r²SCAN predicts that Co at the Σ17 (410)[001] symmetric tilt grain boundary in fcc Cu (substituting for Cu 2.7 Å from the boundary plane, one solute atom per 0.79 nm²) (remark: this method missed its lab check) has an E_seg relative to a substitutional site in bulk Cu (negative if bound) of 0.03 eV.